Simulation summary

a free-standing (010) film of 6 cation layers cut from polar orthorhombic (Pca21) ZrO2, polar axis c, 2×1 cell, bare, doped with 1 Ti for Zr per 54 Å² cell, dopants in the outermost cation layer / LDA on r²SCAN+rVV10 geometries (remark: the same calculation in r2SCAN+rVV10 missed its lab check) / energy of Ti segregation from the film's central layers (negative if exothermic): -0.646 eV per Ti